{"compound": "BaBi4CaMg4", "space_group": "Cmme", "method": "mBEEF", "remark": "doubtful: it includes the strain energy of another functional's geometry", "formation energy [eV/atom]": -0.56}
{"compound": "Ag4LiSc5", "space_group": "P4/mmm", "method": "PBEsol", "formation energy [eV/atom]": -0.20}
{"compound": "L12-ordered AgCu3", "method": "LDA", "formation energy [eV/atom]": 0.10}
{"compound": "Ru2Si", "space_group": "P6_3/mmc", "method": "PBEsol", "formation energy [eV/atom]": -0.19}
{"compound": "Sn5Ge6C", "space_group": "P3m1", "method": "MS-PBEl", "formation energy [eV/atom]": 0.37}
{"compound": "Li2CdGeSe2Te2", "space_group": "Fmm2", "method": "HSE06", "remark": "doubtful: it includes the strain energy of another functional's geometry", "formation energy [eV/atom]": -0.73}
{"compound": "AgZnVO4", "space_group": "I-4", "method": "MS-B86bl", "formation energy [eV/atom]": -1.50}
{"compound": "Al4CI6O", "space_group": "R3m", "method": "mBEEF", "remark": "doubtful: it includes the strain energy of another functional's geometry", "formation energy [eV/atom]": -0.51}
{"compound": "MnPt3Si4Y2", "space_group": "P-4m2", "method": "r2SCAN", "formation energy [eV/atom]": -1.01}
{"compound": "MgNa2S3SeZr", "space_group": "C2/m", "system": "C2/m order with 44% unlike pairs", "method": "PBEsol", "formation energy [eV/atom]": -1.42}
{"compound": "CoMnPd2Pt8", "space_group": "I4mm", "method": "PBEsol", "formation energy [eV/atom]": -0.06}
{"compound": "Te5Tl2", "space_group": "Cmc2_1", "method": "r2SCAN+rVV10", "formation energy [eV/atom]": -0.08}
{"compound": "Cu2MgSSiTe3", "space_group": "Pc", "method": "PBEsol+D3(BJ)", "formation energy [eV/atom]": -0.30}
{"compound": "KYHfTiO6", "space_group": "F-43m", "method": "MACE-MPA-0 (machine-learned potential)", "formation energy [eV/atom]": -3.12}
{"compound": "SnTeSe4", "space_group": "C2/m", "method": "PET-MAD-S 1.6+D3(BJ) (machine-learned potential)", "formation energy [eV/atom]": -0.24}
{"compound": "OScSi", "space_group": "R-3m", "method": "SevenNet-0 (machine-learned potential)", "formation energy [eV/atom]": -2.09}
{"compound": "GaP5Sc2Y2", "space_group": "R-3m", "method": "LDA", "remark": "doubtful: it includes the strain energy of another functional's geometry", "formation energy [eV/atom]": -1.24}
{"compound": "CaO6SnTi2", "space_group": "P4mm", "method": "optB88-vdW", "formation energy [eV/atom]": -3.05}
{"compound": "AgAl4Ni3", "space_group": "P-4m2", "method": "r2SCAN", "formation energy [eV/atom]": -0.31}
{"compound": "Ba4H10Sn", "space_group": "I4/m", "method": "PET-MAD-S 1.6 (machine-learned potential)", "formation energy [eV/atom]": -0.34}
{"compound": "Al2BaO8Ti2", "space_group": "P-3", "method": "SevenNet-l3i5 (machine-learned potential)", "formation energy [eV/atom]": -3.08}
{"compound": "AlNaSe2", "space_group": "I4/mcm", "method": "optPBE-vdW", "formation energy [eV/atom]": -1.09}
{"compound": "B4FePt3", "space_group": "Pmm2", "method": "MACE-MPA-0 (machine-learned potential)", "formation energy [eV/atom]": 0.11}
{"compound": "Na2AgPS4", "space_group": "I-4", "method": "HSE06", "formation energy [eV/atom]": -0.73}